{"compound": "the reaction Ru(C6H6)(chd)* + O* → Ru(chd)* + cyclo[CH(O)CHCHCHCHCH]* on Ru(10-15)", "system": "chd: 1,3-cyclohexadiene", "method": "optB88-vdW//rev-vdW-DF2", "remark": "the same calculation in rev-vdW-DF2 missed its lab check; an earlier saddle may be higher", "reaction barrier referenced to the separately adsorbed reactants [eV]": 2.07}
{"compound": "step H₂* + F* → HF* + H* on Mo(110) with a preadsorbed F coverage of 7.1 nm⁻²", "system": "A = 1.12 nm²", "method": "rev-vdW-DF2", "remark": "this method missed its lab check on clean surfaces' barriers; the layer rearranges into a higher form than its reference, and a lower one may exist", "reaction barrier referenced to the separately adsorbed reactants [eV]": 0.76}
{"compound": "Rh(CH₂CHCHCH₂)* + O* → Rh(CH₂CHCCH₂)* + OH* on Rh(111)", "method": "RPBE//rev-vdW-DF2", "reaction barrier referenced to the separately adsorbed reactants [eV]": 1.57}
{"compound": "the reaction CCH2CH2CCCH2CHC* + O* → CCH2CH2CCCHCHC* + OH* on Ir(111)", "method": "r²SCAN+rVV10//rev-vdW-DF2", "remark": "the same calculation in rev-vdW-DF2 missed its lab check; a much lower path may exist", "reaction barrier referenced to the separately adsorbed reactants [eV]": 1.64}